DFT-LDA predicts that cubic TaRuBa2O6 (Fm-3m) has a net magnetization of 0.10 μB/atom.